DFT results

At the r2SCAN+rVV10 level, the 237Np Mössbauer effect in trigonal Ag$_2$NpBr$_6$ in P$\bar{3}$1m, trigonal shows a Np isomer shift relative to NpAl$_2$ of -1 mm/s.

According to r2SCAN + spin-orbit coupling, monoclinic LiMnP$_2$O$_7$ in C2, monoclinic has a Mn orbital moment for magnetization along [102] of -0.004 Bohr magnetons.

According to r2SCAN + spin-orbit coupling, monoclinic LaScMn$_2$Si$_2$C in Cm, monoclinic has a m$_{orb}$(Sc) for M ∥ [0.62 0 1] of 0.003 Bohr magnetons and a μ$_{orb}$ of Sc (spins ∥ b) of 0.000 Bohr magnetons.

At the r2SCAN + spin-orbit coupling level, MnIr2Pt in P4/mmm shows a magnetic anisotropy energy density of 4.37 MJ/m³ and an anisotropy energy E$_{ani}$ of 1.6 meV per magnetic atom.

According to HSE06 + spin-orbit coupling, holes in Ca2InN in Cmcm has a maximum power factor divided by relaxation time at room temperature of 3.1 ×10¹⁰ W/(m K² s).

At the r2SCAN+rVV10 level, orthorhombic K$_2$Pd$_3$Se$_4$ in Fddd, orthorhombic shows a √⟨u_c²⟩ of K at 298 K of 0.152 angstrom and a √⟨u_c²⟩ of Pd at 298 K of 0.125 angstrom.

At the DFT-r2SCAN level, rhombohedral Sc$_4$CoNi$_2$Rh in R$\bar{3}$m, rhombohedral shows a Weiss temperature θ$_W$ of 195 K.

According to DFT-r2SCAN, hexagonal Sc$_3$Au$_2$Ga$_3$ in P$\bar{6}$2m, hexagonal has an EFG tensor eigenvalue V$_{zz}$ for Au of 10.3 ×10²¹ V/m² and an Au-site field-gradient asymmetry parameter of 0.00.

According to r2SCAN+rVV10, the Mg$_3$Si$_2$O$_5$(OH)$_4$ bilayer has an ideal work of separation of 0.221 J/m2 and a tangential interface stiffness (K$_t$) of 7.0 GPa/nm.

According to DFT-HSE06, interstitial C next to interstitial C in diamond cubic Si in Fd-3m has a defect magnetic moment μ in the q = 0 state of 0 Bohr magnetons.

At the r2SCAN+rVV10 level, triclinic CuCdCl$_4$·4H$_2$O in P$\bar{1}$, triclinic shows a Cu root mean square displacement (1D RMSD) at 298 K of 0.138 angstrom, a Cd root mean square displacement (1D RMSD) at 298 K of 0.136 angstrom, an O root mean square displacement (1D RMSD) at 298 K of 0.158 angstrom, a H root mean square displacement (1D RMSD) at 298 K of 0.224 angstrom and a Cl root mean square displacement (1D RMSD) at 298 K of 0.144 angstrom.

According to DFT-r2SCAN, hexagonal LaPdCu$_4$ in P$\bar{6}$m2, hexagonal has a lowest bulk plasmon energy of 22.40 eV and a width of the hyperbolic frequency range of 0.00 eV.

At the r2SCAN+U level, Ca2VO4 in Pbam shows a T$_{MFA}$ of 49 K and a Weiss temperature θ$_W$ of 49 K.

According to DFT-r2SCAN, FeVSe2 in P21/c has a Néel point of 679 K, an energy span of the magnon dispersion of 575 meV, a maximum spin wave speed c$_{max}$ of 19 km s⁻¹ and a min. magnon speed of 3.5 km s⁻¹.

According to DFT-HSE06, a V$_\text{Ge}$ center in orthorhombic Ag$_2$SnGeS$_4$ in Pmn2$_1$, orthorhombic has a (2+/0) CTL above the VBM of 0.64 eV, a (2+/0) CTL below the CBM of 1.55 eV, a (0/2-) CTL above the VBM of 0.92 eV, a (0/2-) CTL below the CBM of 1.27 eV, a (2-/4-) CTL above the VBM of 1.62 eV and a (2-/4-) CTL below the CBM of 0.57 eV.

According to DFT-r2SCAN, the 197Au Mössbauer spectrum of La2Rh3AuGa4 in P-4m2 has a gold quadrupole splitting Δ of 1.32 mm/s, an EFG tensor eigenvalue V$_{zz}$ for Au of 12.5 ×10²¹ V/m² and an Au-site field-gradient asymmetry parameter of 0.00.